Computed values

crystal; symmetry; system; functional; remark; result
CsMgTlF4; I4mm, No. 107; neutral F vacancy (VF) (2-fold site), supercell size: 35 atoms; vdW-DF2; -; "total spin magnetic moment of the cell 0.998 Bohr magnetons; maximum local spin moment 0.054 Bohr magnetons"
Cd3S2Te; Cm, No. 8; -; HSE06; -; "lattice parameter a 15.99 Å; unit cell dimension b 4.326 Å; unit cell dimension c 10.24 Å"
Hf2FeIn; P4/mmm, No. 123; -; HISS; doubtful; average Fermi velocity 4.089 10⁵ m/s
Hg6TeS5; P1, No. 1; -; HSE06; -; calculated band gap 1.51 eV
Hf2TiO6; P42/mnm; (001) surface, 14.0 Å film; HSE06; -; calculated lowest direct band-gap energy E_dir 4.006 eV
TiCuAl5; R3m, No. 160; -; PBEsol; -; DOS within ~0.4 eV of EF 0.576 states/eV per atom
Nb2CuCS2; P3m1, No. 156; -; HSE06; -; DOS within ~0.4 eV of EF 0.212 states/eV per atom
Nb3C2; C2/m, No. 12; -; HSE03; -; DOS within ~0.4 eV of EF 0.339 states/eV per atom